Relaxed structures from a DFT study of Cu on Si's site at the Lomer edge dislocation in Si (Fd-3m)

They can include metastable forms and reference structures, such as a clean host or a free molecule. Learned potentials proposed many of the starting structures, and made any amorphous part.

The defect in the dipole's cell (CuSi559, charge -1), relaxed in r2SCAN:
560
Lattice="19.118 -19.3038 -1.9265 19.1181 19.3038 1.9234 0 0 15.3992" pbc="T T T"
Si 29.316 -4.635 -0.195
Si 32.009 -0.533 -0.052
Si 19.201 -17.248 -0.001
Si 21.216 -15.867 -0.001
Si 17.396 -15.834 0.003
Si 15.893 -11.681 -0.001
Si 19.629 -11.739 -0.001
Si 23.465 -11.738 0
Si 12.126 -11.558 -0.001
Si 25.443 -10.378 0
Si 10.194 -10.294 0
Si 14.049 -10.295 0
Si 17.782 -10.319 -0.001
Si 21.551 -10.344 -0.002
Si 8.273 -6.474 0
Si 12.114 -6.473 -0.001
Si 15.825 -6.31 -0.001
Si 19.53 -6.192 -0.003
Si 23.401 -6.159 -0.007
Si 27.346 -6.045 -0.029
Si 31.281 -6.048 -0.024
Si 10.193 -5.24 -0.001
Si 6.491 -5.024 0
Si 13.897 -5.024 -0.001
Si 17.576 -4.815 -0.003
Si 21.393 -4.803 -0.006
Si 25.287 -4.725 -0.03
Si 33.339 -4.727 -0.027
Si 9.003 -1.245 -0.001
Si 11.384 -1.246 0
Si 5.413 -0.765 0
Si 14.973 -0.764 -0.001
Si 1.545 -0.706 0
Si 18.843 -0.706 -0.002
Si 22.714 -0.658 -0.007
Si 35.912 -0.657 -0.007
Si 29.313 -3.089 1.778
Si 18.845 -18.593 1.923
Si 17.582 -14.483 1.927
Si 21.394 -14.497 1.925
Si 19.533 -13.104 1.926
Si 23.394 -13.137 1.925
Si 15.825 -12.994 1.924
Si 10.194 -9.013 1.924
Si 14.05 -9.01 1.924
Si 17.783 -8.983 1.924
Si 21.554 -8.951 1.921
Si 25.447 -8.935 1.919
Si 29.312 -8.925 1.917
Si 8.262 -7.749 1.925
Si 12.125 -7.748 1.924
Si 15.893 -7.623 1.924
Si 19.627 -7.56 1.922
Si 23.47 -7.563 1.917
Si 27.373 -7.485 1.91
Si 10.193 -3.993 1.924
Si 6.582 -3.722 1.925
Si 13.805 -3.722 1.924
Si 17.389 -3.458 1.922
Si 21.218 -3.432 1.919
Si 25.168 -3.339 1.905
Si 33.457 -3.34 1.908
Si 8.505 -2.479 1.924
Si 11.882 -2.479 1.924
Si 4.986 -2.099 1.925
Si 15.401 -2.098 1.923
Si 19.198 -2.051 1.921
Si 23.058 -2.016 1.914
Si 35.566 -2.015 1.915
Si 27.051 -1.876 1.871
Si 31.575 -1.876 1.874
Si 7.939 1.895 1.925
Si 12.447 1.895 1.925
Si 3.939 2.022 1.925
Si 16.449 2.022 1.924
Si 20.306 2.056 1.923
Si 24.093 2.107 1.923
Si 34.533 2.109 1.924
Si 27.624 2.471 1.908
Si 31.002 2.471 1.909
Si 10.193 3.11 1.925
Si 6.044 3.342 1.925
Si 14.342 3.342 1.925
Si 18.289 3.438 1.925
Si 22.112 3.468 1.928
Si 25.702 3.719 1.921
Si 32.923 3.719 1.921
Si 29.313 3.987 1.919
Si 8.256 7.48 1.925
Si 12.132 7.479 1.926
Si 16.04 7.565 1.927
Si 19.877 7.565 1.925
Si 23.612 7.622 1.923
Si 27.38 7.745 1.923
Si 10.194 8.92 1.924
Si 14.063 8.925 1.928
Si 17.955 8.958 1.925
Si 21.724 8.984 1.924
Si 25.456 9.008 1.924
Si 23.681 12.993 1.924
Si 16.106 13.144 1.921
Si 19.975 13.11 1.924
Si 18.113 14.5 1.921
Si 21.929 14.488 1.923
Si 19.195 -17.251 3.849
Si 21.212 -15.868 3.848
Si 17.386 -15.844 3.849
Si 15.893 -11.681 3.849
Si 19.632 -11.735 3.848
Si 23.47 -11.731 3.848
Si 12.125 -11.56 3.849
Si 25.449 -10.364 3.848
Si 10.194 -10.294 3.849
Si 14.049 -10.296 3.849
Si 17.783 -10.319 3.848
Si 21.553 -10.341 3.847
Si 8.272 -6.473 3.849
Si 12.115 -6.473 3.849
Si 15.827 -6.309 3.848
Si 19.533 -6.192 3.847
Si 23.401 -6.161 3.844
Si 27.352 -6.027 3.829
Si 31.273 -6.028 3.832
Si 10.193 -5.239 3.849
Si 6.489 -5.024 3.849
Si 13.898 -5.024 3.849
Si 17.579 -4.815 3.847
Si 21.397 -4.803 3.845
Si 25.291 -4.729 3.837
Si 33.334 -4.73 3.84
Si 29.312 -4.566 3.785
Si 9.002 -1.245 3.849
Si 11.384 -1.246 3.849
Si 5.409 -0.766 3.85
Si 14.977 -0.765 3.848
Si 1.537 -0.709 3.849
Si 18.85 -0.709 3.848
Si 22.726 -0.667 3.844
Si 35.898 -0.667 3.844
Si 26.674 -0.551 3.829
Si 31.952 -0.55 3.832
Si 7.545 0.544 3.85
Si 12.841 0.544 3.849
Si 3.602 0.668 3.85
Si 16.785 0.668 3.848
Si 20.66 0.711 3.847
Si 24.535 0.766 3.842
Si 34.091 0.767 3.842
Si 28.121 1.247 3.841
Si 30.504 1.247 3.841
Si 25.609 5.02 3.846
Si 33.016 5.021 3.846
Si 29.312 5.232 3.845
Si 23.681 6.309 3.848
Si 27.393 6.469 3.848
Si 31.232 6.469 3.847
Si 21.722 10.321 3.849
Si 25.456 10.293 3.849
Si 14.06 10.368 3.848
Si 17.952 10.351 3.849
Si 16.036 11.74 3.846
Si 19.878 11.742 3.849
Si 23.613 11.68 3.848
Si 12.135 11.817 3.84
Si 22.116 15.845 3.848
Si 18.288 15.872 3.846
Si 20.307 17.252 3.847
Si 10.193 4.572 3.851
Si 6.169 4.74 3.85
Si 14.218 4.74 3.851
Si 18.112 4.807 3.851
Si 21.925 4.82 3.852
Si 8.231 6.035 3.851
Si 12.156 6.034 3.851
Si 16.111 6.166 3.853
Si 19.974 6.198 3.851
Si 18.845 -18.593 5.774
Si 17.582 -14.483 5.77
Si 21.394 -14.496 5.772
Si 19.533 -13.104 5.771
Si 23.395 -13.135 5.771
Si 15.825 -12.995 5.773
Si 10.194 -9.013 5.774
Si 14.05 -9.01 5.773
Si 17.785 -8.982 5.773
Si 21.555 -8.95 5.772
Si 25.453 -8.924 5.771
Si 29.312 -8.918 5.772
Si 8.261 -7.749 5.774
Si 12.126 -7.748 5.773
Si 15.894 -7.623 5.773
Si 19.628 -7.559 5.772
Si 23.472 -7.56 5.772
Si 27.381 -7.468 5.771
Si 10.193 -3.994 5.774
Si 6.582 -3.723 5.774
Si 13.805 -3.722 5.774
Si 17.391 -3.459 5.773
Si 21.219 -3.434 5.772
Si 25.168 -3.34 5.771
Si 33.456 -3.341 5.773
Si 29.312 -3.103 5.772
Si 8.504 -2.479 5.774
Si 11.882 -2.48 5.774
Si 4.984 -2.1 5.775
Si 15.402 -2.099 5.773
Si 19.2 -2.052 5.773
Si 23.06 -2.018 5.772
Si 35.564 -2.018 5.772
Si 27.06 -1.887 5.771
Si 31.565 -1.888 5.774
Si 7.938 1.894 5.774
Si 12.448 1.894 5.774
Si 3.936 2.021 5.775
Si 16.451 2.021 5.774
Si 20.31 2.053 5.773
Si 24.11 2.094 5.772
Si 34.516 2.095 5.773
Si 27.623 2.473 5.772
Si 31.002 2.473 5.772
Si 10.193 3.11 5.775
Si 6.043 3.342 5.774
Si 14.344 3.341 5.775
Si 18.293 3.436 5.774
Si 22.121 3.459 5.773
Si 25.703 3.721 5.772
Si 32.921 3.721 5.772
Si 29.313 3.988 5.772
Si 8.257 7.487 5.774
Si 12.13 7.487 5.774
Si 16.036 7.572 5.776
Si 19.875 7.567 5.774
Si 23.612 7.622 5.773
Si 27.381 7.744 5.773
Si 10.194 8.932 5.773
Si 14.057 8.938 5.776
Si 17.952 8.961 5.774
Si 21.723 8.985 5.773
Si 25.457 9.008 5.773
Si 23.679 12.994 5.773
Si 16.106 13.142 5.772
Si 19.972 13.111 5.773
Si 18.109 14.501 5.772
Si 21.926 14.488 5.773
Si 19.2 -17.248 7.698
Si 21.216 -15.867 7.696
Si 17.395 -15.835 7.694
Si 15.894 -11.681 7.698
Si 19.63 -11.737 7.696
Si 23.469 -11.732 7.695
Si 12.126 -11.558 7.698
Si 25.448 -10.366 7.694
Si 10.194 -10.294 7.698
Si 14.05 -10.295 7.697
Si 17.783 -10.319 7.697
Si 21.552 -10.342 7.696
Si 8.272 -6.474 7.699
Si 12.115 -6.473 7.698
Si 15.827 -6.31 7.698
Si 19.533 -6.192 7.698
Si 23.401 -6.161 7.699
Si 27.352 -6.028 7.713
Si 31.273 -6.028 7.715
Si 10.193 -5.24 7.699
Si 6.489 -5.024 7.699
Si 13.898 -5.024 7.698
Si 17.579 -4.815 7.698
Si 21.397 -4.803 7.699
Si 25.29 -4.729 7.705
Si 33.334 -4.73 7.707
Si 9.002 -1.246 7.699
Si 11.384 -1.246 7.699
Si 5.409 -0.766 7.699
Si 14.977 -0.765 7.698
Si 1.537 -0.709 7.7
Si 18.85 -0.709 7.698
Si 22.726 -0.668 7.7
Si 35.898 -0.667 7.7
Si 26.674 -0.551 7.713
Si 31.951 -0.551 7.716
Si 7.545 0.543 7.699
Si 12.841 0.543 7.699
Si 3.602 0.667 7.7
Si 16.785 0.668 7.698
Si 20.66 0.711 7.699
Si 24.534 0.766 7.703
Si 34.09 0.767 7.703
Si 28.121 1.247 7.703
Si 30.504 1.247 7.703
Si 10.193 4.573 7.699
Si 6.17 4.742 7.698
Si 14.217 4.741 7.699
Si 18.111 4.808 7.698
Si 21.924 4.82 7.695
Si 25.609 5.02 7.699
Si 33.015 5.02 7.699
Si 29.312 5.232 7.7
Si 8.232 6.038 7.698
Si 12.155 6.037 7.699
Si 16.11 6.168 7.699
Si 19.973 6.199 7.696
Si 23.681 6.309 7.697
Si 27.393 6.468 7.697
Si 31.232 6.469 7.697
Si 21.721 10.321 7.698
Si 25.455 10.293 7.697
Si 14.053 10.379 7.7
Si 17.951 10.352 7.699
Si 16.034 11.742 7.7
Si 19.876 11.744 7.699
Si 23.612 11.681 7.697
Si 12.125 11.836 7.7
Si 22.114 15.844 7.699
Si 18.286 15.87 7.699
Si 20.305 17.251 7.698
Si 29.312 -4.566 7.759
Si 18.853 -18.591 9.624
Si 17.583 -14.482 9.621
Si 21.395 -14.496 9.62
Si 19.533 -13.104 9.621
Si 23.395 -13.137 9.619
Si 15.825 -12.994 9.623
Si 10.194 -9.014 9.623
Si 14.05 -9.011 9.623
Si 17.783 -8.983 9.622
Si 21.553 -8.952 9.622
Si 25.446 -8.936 9.623
Si 29.312 -8.925 9.627
Si 8.262 -7.749 9.624
Si 12.125 -7.749 9.623
Si 15.893 -7.623 9.623
Si 19.627 -7.561 9.623
Si 23.469 -7.564 9.625
Si 27.371 -7.487 9.631
Si 10.193 -3.994 9.624
Si 6.582 -3.723 9.624
Si 13.805 -3.723 9.623
Si 17.389 -3.459 9.623
Si 21.217 -3.433 9.625
Si 25.168 -3.339 9.637
Si 33.457 -3.34 9.639
Si 8.505 -2.479 9.623
Si 11.882 -2.48 9.624
Si 4.986 -2.1 9.625
Si 15.401 -2.098 9.623
Si 19.198 -2.052 9.624
Si 23.058 -2.016 9.63
Si 35.565 -2.016 9.63
Si 7.939 1.895 9.623
Si 12.447 1.894 9.623
Si 3.939 2.022 9.623
Si 16.448 2.022 9.622
Si 20.305 2.056 9.622
Si 24.092 2.107 9.621
Si 34.532 2.107 9.621
Si 27.623 2.471 9.635
Si 31.001 2.471 9.636
Si 10.193 3.11 9.622
Si 6.044 3.342 9.622
Si 14.342 3.342 9.623
Si 18.289 3.437 9.622
Si 22.111 3.468 9.618
Si 25.701 3.719 9.624
Si 32.923 3.719 9.623
Si 29.312 3.987 9.626
Si 8.257 7.487 9.623
Si 12.13 7.486 9.624
Si 16.036 7.572 9.623
Si 19.876 7.566 9.622
Si 23.612 7.622 9.622
Si 27.38 7.745 9.622
Si 10.194 8.931 9.624
Si 14.056 8.939 9.623
Si 17.953 8.96 9.623
Si 21.723 8.985 9.622
Si 25.456 9.008 9.622
Si 23.679 12.993 9.623
Si 16.105 13.142 9.628
Si 19.972 13.111 9.624
Si 18.109 14.501 9.626
Si 21.926 14.487 9.624
Si 27.05 -1.876 9.67
Si 31.573 -1.877 9.674
Si 29.312 -3.089 9.767
Si 19.203 -17.246 11.548
Si 21.218 -15.866 11.546
Si 17.396 -15.834 11.548
Si 15.894 -11.681 11.548
Si 19.629 -11.738 11.547
Si 23.465 -11.738 11.544
Si 12.126 -11.558 11.548
Si 25.442 -10.378 11.544
Si 10.194 -10.294 11.548
Si 14.049 -10.295 11.548
Si 17.782 -10.319 11.548
Si 21.551 -10.345 11.546
Si 8.273 -6.474 11.549
Si 12.114 -6.474 11.548
Si 15.825 -6.311 11.548
Si 19.53 -6.193 11.547
Si 23.4 -6.159 11.55
Si 10.193 -5.24 11.548
Si 6.49 -5.024 11.549
Si 13.897 -5.024 11.548
Si 17.576 -4.815 11.548
Si 9.003 -1.246 11.548
Si 11.384 -1.246 11.548
Si 5.413 -0.765 11.549
Si 14.973 -0.764 11.547
Si 1.545 -0.706 11.55
Si 18.843 -0.706 11.548
Si 7.547 0.544 11.548
Si 12.839 0.544 11.548
Si 3.607 0.669 11.549
Si 16.78 0.669 11.547
Si 20.652 0.713 11.547
Si 24.515 0.784 11.542
Si 34.108 0.784 11.544
Si 10.193 4.572 11.547
Si 6.17 4.74 11.547
Si 14.217 4.74 11.547
Si 18.11 4.808 11.547
Si 21.923 4.821 11.546
Si 25.608 5.021 11.548
Si 33.016 5.021 11.548
Si 29.313 5.239 11.547
Si 8.231 6.035 11.546
Si 12.156 6.035 11.547
Si 16.11 6.166 11.546
Si 19.973 6.199 11.547
Si 23.68 6.31 11.547
Si 27.391 6.471 11.546
Si 31.234 6.471 11.546
Si 21.722 10.32 11.548
Si 25.456 10.292 11.547
Si 17.952 10.35 11.549
Si 19.878 11.742 11.549
Si 23.613 11.68 11.547
Si 22.116 15.844 11.549
Si 20.307 17.252 11.55
Si 27.344 -6.047 11.568
Si 31.278 -6.045 11.573
Si 21.393 -4.804 11.55
Si 25.286 -4.727 11.571
Si 33.337 -4.727 11.574
Si 22.713 -0.658 11.551
Si 35.91 -0.658 11.552
Si 26.617 -0.534 11.597
Si 32.005 -0.536 11.602
Si 28.116 1.226 11.554
Si 30.507 1.225 11.555
Si 14.059 10.368 11.552
Si 16.036 11.739 11.554
Si 12.133 11.818 11.561
Si 18.288 15.871 11.552
Si 29.308 -4.635 11.741
Si 18.854 -18.59 13.473
Si 17.583 -14.482 13.474
Si 21.395 -14.497 13.472
Si 19.533 -13.104 13.473
Si 23.394 -13.138 13.472
Si 15.825 -12.994 13.473
Si 10.194 -9.014 13.474
Si 14.049 -9.011 13.473
Si 17.782 -8.983 13.473
Si 21.55 -8.954 13.472
Si 25.435 -8.953 13.471
Si 29.312 -8.937 13.472
Si 8.262 -7.749 13.474
Si 12.125 -7.748 13.473
Si 15.892 -7.623 13.473
Si 19.625 -7.561 13.472
Si 23.466 -7.569 13.471
Si 27.355 -7.517 13.471
Si 10.193 -3.994 13.473
Si 6.586 -3.723 13.474
Si 13.802 -3.723 13.473
Si 17.38 -3.458 13.472
Si 21.199 -3.428 13.471
Si 25.155 -3.284 13.47
Si 33.47 -3.285 13.474
Cu 29.314 -2.975 13.472
Si 8.506 -2.479 13.473
Si 11.881 -2.48 13.474
Si 4.991 -2.099 13.474
Si 15.395 -2.098 13.473
Si 19.185 -2.051 13.472
Si 23.037 -2.021 13.471
Si 35.587 -2.021 13.472
Si 27.095 -1.918 13.467
Si 31.531 -1.918 13.477
Si 7.94 1.895 13.473
Si 12.447 1.895 13.473
Si 3.941 2.022 13.474
Si 16.447 2.023 13.473
Si 20.303 2.058 13.472
Si 24.09 2.109 13.472
Si 34.535 2.11 13.472
Si 27.629 2.477 13.471
Si 30.996 2.476 13.472
Si 10.193 3.11 13.473
Si 6.045 3.342 13.473
Si 14.341 3.342 13.473
Si 18.288 3.438 13.473
Si 22.11 3.468 13.473
Si 25.702 3.718 13.472
Si 32.922 3.718 13.471
Si 29.313 3.995 13.472
Si 8.256 7.479 13.472
Si 12.132 7.479 13.473
Si 16.04 7.565 13.472
Si 19.877 7.565 13.473
Si 23.612 7.622 13.472
Si 27.38 7.745 13.472
Si 10.194 8.92 13.474
Si 14.063 8.926 13.472
Si 17.954 8.958 13.474
Si 21.723 8.984 13.473
Si 25.456 9.008 13.472
Si 23.68 12.993 13.472
Si 16.105 13.144 13.478
Si 19.974 13.11 13.474
Si 18.112 14.5 13.478
Si 21.928 14.487 13.474
Si 26.62 -0.536 15.342
Si 7.547 0.545 15.399
Si 12.839 0.545 15.398
Si 3.607 0.669 15.399
Si 16.78 0.669 15.398
Si 20.652 0.713 15.397
Si 24.517 0.783 15.4
Si 34.11 0.786 15.402
Si 28.118 1.225 15.389
Si 30.508 1.225 15.389
Si 10.193 4.571 15.399
Si 6.169 4.739 15.398
Si 14.218 4.739 15.399
Si 18.111 4.807 15.398
Si 21.923 4.821 15.399
Si 25.608 5.021 15.396
Si 33.016 5.021 15.395
Si 29.313 5.238 15.397
Si 8.231 6.033 15.398
Si 12.156 6.033 15.399
Si 16.11 6.165 15.399
Si 19.973 6.199 15.399
Si 23.68 6.309 15.397
Si 27.391 6.471 15.398
Si 31.234 6.471 15.397
Si 14.071 10.35 15.399
Si 17.955 10.348 15.399
Si 21.723 10.32 15.398
Si 25.456 10.292 15.398
Si 16.039 11.734 15.399
Si 19.879 11.742 15.399
Si 23.613 11.68 15.398
Si 12.151 11.787 15.399
Si 22.125 15.844 15.398
Si 18.307 15.876 15.399
Si 20.32 17.252 15.398
